Calculated properties

Formula	System	Theory	Remark	Binding energy of occupied level 1 (counted from the highest, with levels of like energy grouped) [eV]	Binding energy of occupied level 2 (counted from the highest, with levels of like energy grouped) [eV]	Binding energy of occupied level 3 (counted from the highest, with levels of like energy grouped) [eV]	Binding energy of occupied level 4 (counted from the highest, with levels of like energy grouped) [eV]	Binding energy of occupied level 5 (counted from the highest, with levels of like energy grouped) [eV]	Binding energy of occupied level 6 (counted from the highest, with levels of like energy grouped) [eV]
gaseous SiCl2(NiPr2)	name: dichloro(diisopropylamido)silicon	G0W0@ωB97X-D3(BJ)//ωB97X-D3(BJ)	not checked against measurements	7.9	9.1	9.7	11.3	11.6	11.8
gaseous SiMe3(OiPr)	name: isopropoxytrimethylsilane	G0W0@ωB97X-D3(BJ)//ωB97X-D3(BJ)	-	9.9	10.6	11.3	12.9	13.2	13.7